We ran r²SCAN on IrPd$_2$Ga$_2$ (space group Cmmm, orthorhombic) and found that its ρλ product along the least favorable axis is 24.1 ×10⁻¹⁶ Ω m².
When FePd$_{15}$Sn$_4$ (space group P4/mmm, tetragonal) is calculated with r²SCAN, the ρλ product along the least favorable axis is 41.7 ×10⁻¹⁶ Ω m² and the degree of transport spin polarisation is 42 %.
We ran r²SCAN on ZrNbCr (space group Imma, orthorhombic) and found that its ρλ product along the least favorable axis is 24.4 ×10⁻¹⁶ Ω m².
When Nb$_2$VSe$_4$ (space group C2/m, monoclinic) is calculated with r²SCAN, the ρλ product along the least favorable axis is 112 ×10⁻¹⁶ Ω m².
We ran r²SCAN on Nb2Ge (space group I4/mmm) and found that its ρλ product along the least favorable axis is 19.2 ×10⁻¹⁶ Ω m².
We ran r²SCAN on CoRhPt$_6$ (space group P4/mmm, tetragonal) and found that its ρλ product along the least favorable axis is 7.53 ×10⁻¹⁶ Ω m² and its degree of transport spin polarisation is 5 %.
We ran r²SCAN on Mg$_3$Ga$_{13}$ (space group Amm2, orthorhombic) and found that its ρλ product along the least favorable axis is 11.0 ×10⁻¹⁶ Ω m².
When Nb$_6$Mo (space group C2/m, monoclinic) is calculated with r²SCAN, the ρλ product along the least favorable axis is 7.42 ×10⁻¹⁶ Ω m².
When Co$_5$NiAl$_6$ (space group Cmmm, orthorhombic) is calculated with r²SCAN, the ρλ product along the least favorable axis is 37.2 ×10⁻¹⁶ Ω m² and the degree of transport spin polarisation is 15 %.
We ran r²SCAN on Ni$_2$Sb (space group P4/nmm, tetragonal) and found that its ρλ product along the least favorable axis is 11.1 ×10⁻¹⁶ Ω m².
We ran r2SCAN+rVV10 on La$_2$AuSb$_4$ (space group P$\bar{4}$m2, tetragonal) and found that its ρλ product along the least favorable axis is 93.9 ×10⁻¹⁶ Ω m².
When TiRuPtCu (space group Pmmm) is calculated with r²SCAN, the ρλ product along the least favorable axis is 18.6 ×10⁻¹⁶ Ω m² and the degree of transport spin polarisation is -18 %.
We ran r²SCAN on Mg$_3$Au$_2$Ge (space group P4/mmm, tetragonal) and found that its ρλ product along the least favorable axis is 10.4 ×10⁻¹⁶ Ω m².
When LaRhGeSi$_2$ (space group I4mm, tetragonal) is calculated with r²SCAN, the ρλ product along the least favorable axis is 19.9 ×10⁻¹⁶ Ω m².
When Cu$_2$Zn$_3$ (space group Imma, orthorhombic) is calculated with r²SCAN, the ρλ product along the least favorable axis is 13.4 ×10⁻¹⁶ Ω m².
When MgPdGa (space group Pnma, orthorhombic) is calculated with r²SCAN, the ρλ product along the least favorable axis is 23.4 ×10⁻¹⁶ Ω m².